{"compound": "zinc blende GaAs", "space_group": "F-43m", "system": "hydrogen-silicon pair (H_{i}–Si_{As}), charge-state-specific ground-state geometry", "method": "HSE", "remark": "it may have changed its form", "change in defect formation energy at -2% biaxial strain in the (001) plane, most favorable orientation, charge state 0 [meV]": 88}